Calculated properties

When BiSbV2O8 (space group #82) is calculated with DFT-LDA, the hole mass (harmonic mean over directions) is 1.143 m_e.
When Cs2MgBr4 (space group #139) is calculated with r2SCAN meta-GGA, the hole mass (harmonic mean over directions) is 1.631 m_e, the shear modulus (Hill average) is 7.35 GPa, the Young's modulus (Hill average) is 19.32 GPa, the elastic constant C11 is 32.39 GPa, the elastic constant C12 is 9.45 GPa and the elastic constant C13 is 9.82 GPa.
We ran r²SCAN+D3(BJ) on Sr3Ca3Ga4P8 (space group C2) and found that its hole mass (harmonic mean over directions) is 0.349 m_e.
We ran r2SCAN meta-GGA on Cd4AsSe2I (space group #82) and found that its hole mass (harmonic mean over directions) is 0.229 m_e.